Calculated properties

Sn₄Rh₅Ca₂ (Fmmm) by r2SCAN -> hyperbolic bandwidth 0.00 eV, mean interband ε″ (800–2500 nm) 37
ZnAgZrMg (F4̄3m) by r2SCAN -> ΔHf -0.2 eV per atom
SrLaCuTe2Se (Cmcm) by r2SCAN+rVV10 shifted to the HSE06 gap -> refractive index extrapolated to infinite wavelength 2.80, high-frequency dielectric constant 7.82, optical constant n at 589 nm 3.25, birefringence in the long-wavelength limit 0.009, Δn at 589 nm 0.152, optical absorption edge at 1 μm⁻¹ (direct transitions only) 1.97 eV
Mo₃Se₃I (R3̄) by r2SCAN -> ΔHf -0.6 eV per atom
CaGeSe₂ (P2₁/m) by r2SCAN+SOC -> energy separation of the spin-split valence bands 0.00 meV, valence-band linear Rashba/Dresselhaus spin-splitting coefficient 0.00 eV Å, conduction band spin-splitting energy 0.00 meV, conduction-band spin-splitting coefficient α 0.00 eV Å
AmCsI₃ (Cmcm) by HSE06 -> calculated smallest valence-to-conduction band separation at the same k-point 2.10 eV
Ba4In2O (I41/amd) by r2SCAN -> elastic stiffness C11 56.3 GPa, elastic stiffness C12 21.1 GPa, elastic stiffness C13 20.9 GPa, elastic stiffness C33 51.8 GPa, elastic stiffness C44 15.9 GPa, elastic stiffness C66 24.0 GPa
Ga₂Ir₂Sc (P4/mbm) by r2SCAN -> average Bader volume of Sc 11.2 Å^3, average Bader volume of Ir 21.5 Å^3, average Bader volume of Ga 11.4 Å^3
C₁₄H₁₅BrO (P2₁) by r2SCAN+rVV10 -> energy above hull (E_hull) 161 meV per atom, cohesive energy per atom 4.85 eV per atom, ρ 1.60 g/cm^3
Cu₂Ca₃O₄Cl₂ (I4/mmm) by r2SCAN -> bulk modulus K 70 GPa
SnTh₃N₃ (C2/m) by HSE06 -> highest Sn on-site moment magnitude within atom-centered spheres 0.11 μ_B
PdRb₂BrCl₃ (Amm2) by r2SCAN+rVV10 -> conduction-band effective mass 1.10 m_e
ScMgYS₄ (Imma) by r2SCAN -> effective electron mass in the a direction 0.59 m_e, electron effective mass along b 0.60 m_e, effective mass of electrons along the crystallographic c axis 0.65 m_e
VAlInF₆ (P312) by r2SCAN+U -> conduction-band effective mass 0.94 m_e
SiO₂ (C2/c) by r2SCAN -> conduction-band effective mass 0.58 m_e; vs measured: SiO2 (amorphous): electron mass = 0.5 m_e (film, tunnelling effective mass, thermally grown thin oxide, Fowler-Nordheim tunnelling)
BeSiAsP (I2₁2₁2₁) by r2SCAN -> average Bader volume of Be 2.5 Å^3, average Bader volume of Si 10.5 Å^3, average Bader volume of As 29.3 Å^3, average Bader volume of P 28.9 Å^3
Al₄ZnO₇ (C2/c) by r2SCAN shifted to the HSE06 gap -> index of refraction at 22° to the a-axis for a wavelength of 589 nm 1.64, n (E ∥ b, λ = 589 nm) 1.64, refractive index n for 589 nm light polarised at 41° to the c axis 1.67
HgTl₃K₃Br₈ (R3̄m) by r2SCAN+rVV10 -> VBM-referenced center of mass of the occupied Hg 5d partial DOS -5.58 eV, occupation n_4p per Br atom 5.6, VBM-referenced center of mass of the occupied Br 4p partial DOS -1.46 eV
AlCu₂IrSc₄ (R3̄m) by r2SCAN -> Sc-3d N(EF) per eV per Sc atom 0.69, Ir-5d N(EF) per eV per Ir atom 0.12, Cu-3d N(EF) per eV per Cu atom 0.11, Al-3p N(EF) per eV per Al atom 0.26
Fe₃Ti₃Ge₂Si (P6̄2m) by r2SCAN -> closest Fe–Si contact distance 2.34 Å, closest Fe–Ge contact distance 2.48 Å, closest Ti–Ge contact distance 2.60 Å
CoAsS (P2₁3) by r2SCAN shifted to the HSE06 gap -> refractive index extrapolated to infinite wavelength 3.97, high-frequency dielectric constant 15.8, optical constant n at 589 nm 5.20, optical absorption edge at 1 μm⁻¹ (direct transitions only) 2.10 eV, calculated energy difference ΔE (absorption onset minus band gap) 0.34 eV, optical absorption edge at 10 μm⁻¹ (direct transitions only) 2.33 eV
Al₃Sc₄ (P6/mmm) by r2SCAN (remark: metallic, and in good metals electrons carry most of the heat) -> carrier thermal conductivity at 300 K according to the Wiedemann–Franz law 16 W/m·K, Pugh ratio (K/G) 1.61, longitudinal sound velocity vL 6.75 km/s, transverse sound velocity 3.94 km/s, Debye sound velocity vD 4.37 km/s, ΘD 477 K, minimum lattice thermal conductivity 1.1 W/m·K
KH₂At (P2₁/m) by r2SCAN+rVV10 -> conduction-band effective mass 0.46 m_e
SnSrSe₂ (R3̄m) by r2SCAN+rVV10 -> energy above hull (E_hull) 75 meV per atom, cohesive energy per atom 4.06 eV per atom, ρ 5.20 g/cm^3, DFT+SOC formation energy -1.351 eV per atom